Compound	Symmetry	System	Theory	D(E) averaged from about 0.2 eV below to about 0.2 eV above EF [states/eV per atom]	Spin polarisation near the Fermi level [%]	Largest on-site spin moment [μB]
Mn2Co3Al (010)	Cmmm	17.8 Å slab	DFT-PBEsol	0.655	38.81	3.012